HgCl2 [Cmc21] | HSE06@PBE | theoretical direct band gap: 4.208 eV; vs expt.: HgCl2 (Pnma): band gap = 4.4 eV
C20H8Cl4N2 [P21/c], at 2 GPa | HISS | theoretical direct band gap: 0.931 eV
CdSiP₂ chalcopyrite, +1.5% (001) biaxial strain | LDA | theoretical direct band gap: 1.116 eV; vs expt.: unstrained CdSiP2 (I-42d): smallest direct gap = 2.71 eV (300 K, reflectance spectra)
Rb2LaBiS4 [P2/m], at 2 GPa | HSE06 | theoretical direct band gap: 2.966 eV